clean Mo(110) single-crystal surface, ordered monolayer of the phosphonic acid C18H39O3P (R-PO(OH)2 → RPO3* + H2, R = octadecyl), grafting density 3.58 molecules/nm², 1 per simulation cell / rev-vdW-DF2 (remark: this kind of calculation missed its lab check) / monolayer thickness d between the uppermost atoms of the uncoated substrate and of the molecules, neglecting H: 17.6 Å
clean Cu(111) single-crystal surface, ordered monolayer of the phosphonic acid C18H39O3P (R-PO(OH)2 → RPO3H* + ½ H2, R = octadecyl), grafting density 3.64 molecules/nm², 1 per simulation cell / rev-vdW-DF2 (remark: this kind of calculation missed its lab check) / monolayer thickness d between the uppermost atoms of the uncoated substrate and of the molecules, neglecting H: 17.3 Å